First-principles data

crystal & symmetry & system & method & remark & result \\
\hline
ordered Cd$_{0.4}$Zn$_{0.6}$S$_{0.2}$Se$_{0.8}$(100) slab & No. 5 & film 18.2 angstroms in thickness & HISS & doubtful: it includes the strain energy of another functional's geometry & specific surface energy 0.78 J/m^2 \\
RhZn$_7$ & No. 225 & neutral Zn monovacancy (next to 2 Rh and 10 Zn), 32-site supercell & hybrid DFT (HSE06) & - & D(E) averaged from about 0.4 eV below to about 0.4 eV above E$_F$ 0.300 states/eV per atom \\
MgV$_4$AlC$_2$(11$\bar{2}$0) slab & No. 187 & film 4.4 angstroms in thickness & DFT (PBEsol) & - & WF 3.93 eV \\
Ba$_3$In$_4$Ge$_2$ & No. 12 & - & DFT (PBEsol) & - & cell parameter a 12.34 Å; b lattice parameter 4.757 Å; c lattice constant 9.653 Å; D$_{calc}$ 6.168 g/cm3; mean nearest-neighbour distance 2.987 Å; lattice angle β of the conventional cell 104.9 ° \\